Simulation summary

Crystal; Case; Theory; Remark; Result
N on O's site in amorphous In-Zn oxide (In:Zn = 1:3); at an O site originally bonded to Zn at 1.95 Å, Zn at 2.00 Å, Zn at 2.03 Å, In at 2.05 Å; HSE06 (relaxed in HSE06); "a learned potential made the glass; not checked against measurements, and a related check on crystals missed; the RPA puts such levels lower in energy; one site in one model"; (+/−) thermodynamic transition level below the conduction band edge 0.76 eV
gaseous CuI; name: copper monoiodide; ωB97M-V//ωB97X-D3(BJ); -; "I 5p contribution to the hole orbital after ionisation without geometry relaxation 92 %; Cu 3d contribution to the hole orbital after ionisation without geometry relaxation 7 %; √⟨r²⟩ of the orbital emptied upon vertical ionization 1.6 Å"
a-Ga-Zn-O (cation ratio Ga:Zn = 1:1); "O atom (bonded to 4 Zn; 3.20 Å from the defect) at an O vacancy holding one H (charge -1; as H on metal; the missing O was bonded to 2 Ga and 2 Zn; nearest metals Ga at 1.3 Å, Zn at 1.8 Å, Zn at 2.1 Å, Zn at 3.2 Å and Zn at 3.4 Å)"; DFT-r2SCAN; "such values missed their lab check; a learned potential made the glass; metals trap two of the electrons, and in HSE06 such forms are almost never as stable as charge +1"; "¹⁷O C_Q 0.92 MHz; quadrupolar asymmetry parameter ηQ 0.80"
gas-phase DI process e⁻ + SiF(OH)2 → 2e⁻ + SiF(OH)⁺ + OH; -; CCSD(T)//ωB97X-D3(BJ); not checked against measurements; thermodynamic threshold (T = 0 K) 13.29 eV